DFT results

In the lab, Nd2O3 (C-form, Ia-3) shows an optical gap of 4.0 eV (film, 298 K, UV absorption edge). neodymium sesquioxide [No. 164] was studied in r²SCAN0 (remark: 4f levels left out), where its computed smallest direct gap equals 6.69 eV.
Within HSE06, ordered Mg0.25Cd0.75Te [No. 121] is found to have a computed smallest direct gap of 2.01 eV.
Within HSE06, orthorhombic arsenic anhydride is found to have a computed smallest direct gap of 3.76 eV and a computed Eg^SOC of 3.76 eV.
Measurements on BaSe (Fm-3m) find a smallest direct gap of 3.66 eV (NaCl type, single crystal, 2 K, direct gap at X point) and a density of 5.02 g/cm³ (B1). NaCl-type barium monoselenide was studied in HSE06, where its computed smallest direct gap equals 3.07 eV, its volumetric mass density equals 4.91 g/cm3 and its energy relative to competing phases equals -325 meV per atom.